- amorphous SiO₂ surface with an OH density of 4.1 nm⁻², reaction [CHO2]* + MoO2Cl2 → Cl* + [CHO2]MoO2Cl at a full inhibitor layer of HCOOH (bound by HCOOH + OH* → CHO2* + H2O; 4.1 per nm²), at a gas pressure of 10 Pa, in a 1.45 nm² simulation cell: transition-state theory on rev-vdW-DF2//r²SCAN+rVV10 (remark: not checked against measurements; an unconfirmed saddle; one patch of a glass that a learned potential made; the slab has a lower form; with estimated vibrations) log10 of the net rate per site in s⁻¹ at 250 °C, ignoring competing reactions -11.7, log10 of the net rate per site in s⁻¹ at 400 °C, ignoring competing reactions -9.1, log10 of the net rate per site in s⁻¹ at 550 °C, ignoring competing reactions -7.5